Computed values

ZnHfF6 (R-3, No. 148); r²SCAN+D3(BJ) (remark: doubtful); hole effective mass (harmonic mean over directions): 2.018 m_e
Cu2IrMg (P4/mmm); r²SCAN+SOC; heat of formation: -0.11 eV atom⁻¹
ordered Mg0.5Zn0.5SiP2 (I-4, No. 82); PBEsol; stiffness matrix element C33: 113.2 GPa; stiffness matrix element C44: 56.17 GPa; Voigt-Reuss-Hill Poisson ratio ν_VRH: 0.287; polycrystalline longitudinal sound velocity: 7.007 km s⁻¹; transverse elastic wave velocity in the polycrystal: 3.832 km s⁻¹; Debye temperature from elastic wave velocities: 470.8 K
KTlO (R-3m); r²SCAN+rVV10; computed electronic band gap: 1.40 eV
MgGaTlSe2Te2 (C2, No. 5), +3% shear strain between [001] and [010]; PBEsol; strain energy: 1.504 meV atom⁻¹; shear stress τ: 0.540 GPa
In2Au3Sb5 (R3m, No. 160); PBEsol (remark: without LO-TO splitting); highest phonon wavenumber at q = 0 (without LO–TO splitting): 166 cm^-1
K2RbLaI6 (R3, No. 146); SevenNet-l3i5 (machine-learned potential) (remark: without LO-TO splitting); highest phonon wavenumber at q = 0 (without LO–TO splitting): 115 cm^-1
ordered Ga0.8Al0.2N (I-4m2, No. 119); PBEsol; min. optical phonon freq. at Γ (imag. as negative): 131.0 cm^-1; lattice thermal conductivity (κxx + κyy + κzz)/3 at 300 K: 107.0 W/(m·K); phonon thermal conductivity perpendicular to the c-axis at 300 K: 123.8 W/(m·K); lattice thermal conductivity (κxx + κyy + κzz)/3 at 300 K with one isotope per element: 120.1 W/(m·K)
CuCdI3 (C2/m, No. 12); SevenNet-0+D3(BJ) (machine-learned potential); average volume per atom: 32.1 Å³/atom
HgZn5S4Se2 (P3m1, No. 156); r²SCAN; calculated density: 5.215 g/cm3; average nearest-neighbour interatomic distance: 2.364 Å; a-axis lattice constant: 3.927 Å; lattice constant c: 19.41 Å; Hg-site bond length averaged over the 4 nearest neighbours: 2.549 Å
antiperovskite Ni3InN; MACE-MPA-0 (machine-learned potential) (remark: without LO-TO splitting); highest phonon wavenumber at q = 0 (without LO–TO splitting): 448 cm^-1
ordered In0.5Ga0.5Se0.75S0.25 (Pm, No. 6); PBEsol (remark: doubtful); static εr: 17.5
BaGaNbO5 (C2/c); HSE06+BSE; EB of the lowest-lying direct exciton: 0.748 eV; index of refraction at 589 nm (excitons included): 2.250
ordered Mg0.5Hg0.5S0.25Se0.75 (P3m1, No. 156), -2% biaxial strain in the (10-10) plane; r²SCAN (remark: without LO-TO splitting); highest phonon wavenumber at q = 0 (without LO–TO splitting): 354 cm^-1
NbVN (P4/nmm, No. 129); vdW-DF3-opt2; density of states N(E) averaged over approximately EF ± 0.2 eV: 0.489 states/eV per atom
ZrTa3Al2 (Fmm2, No. 42); PBEsol; min. optical phonon freq. at Γ (imag. as negative): 76.00 cm^-1